First-principles data

According to r2SCAN+rVV10, a V_Ti× center in TiPbO₄ (titanium lead oxide) (space group I4₁md, No. 109) (24-atom supercell, referenced to the pure elements) (remark: doubtful: the cell's symmetry or starting geometry may have kept it from a lower structure) has a ΔEf of 16.6 eV.
According to PET-MAD-S 1.6 (machine-learned potential), a Tl_Cl× center (site 2 of 2) in AgCuTl₂Cl₆ (silver copper thallium chloride) (space group I4/mmm, No. 139) (30-atom supercell, referenced to the pure elements) (remark: doubtful: the cell's symmetry or starting geometry may have kept it from a lower structure) has a ΔEf of -0.2 eV.
According to SCAN+rVV10, a Heᵢ× center in Mg₁₄InBi intermetallic (space group P-6m2, No. 187) (48-atom supercell, referenced to the pure elements) (remark: doubtful: it includes the strain energy of another functional's geometry) has a ΔEf of 1.8 eV.
According to r²SCAN, a V_O× center (site 1 of 5) in NbTi₅O₁₂ (niobium titanium oxide) (space group C2/m, No. 12) (36-atom supercell, referenced to the pure elements) (remark: doubtful) has a ΔEf of 5.6 eV.
According to r2SCAN+SOC, a V_Rh× center (site 1 of 4) in Sc₂TaRh₉ intermetallic (space group P4/mmm, No. 123) (48-atom supercell, referenced to the pure elements) (remark: doubtful: it includes the strain energy of another functional's geometry) has a ΔEf of 2.5 eV.
At the LDA level, a V_C× center (site 4 of 4) in HfTa₅C₆ (hafnium tantalum carbide) (space group P4/mmm, No. 123) (48-atom supercell, referenced to the pure elements) (remark: doubtful: it includes the strain energy of another functional's geometry) shows a ΔEf of 0.7 eV.
According to HSE, an Al_Y× center in YScPt₄Al₂ intermetallic (space group P-6m2, No. 187) (32-atom supercell, referenced to the pure elements) (remark: doubtful: it includes the strain energy of another functional's geometry) has a ΔEf of 1.6 eV.
According to HSE, a V_Mo× center in MgSc₂MoO₆ (magnesium scandium molybdenum oxide) (space group R3, No. 146) (40-atom supercell, referenced to the pure elements) (remark: doubtful: it includes the strain energy of another functional's geometry) has a ΔEf of 2.7 eV.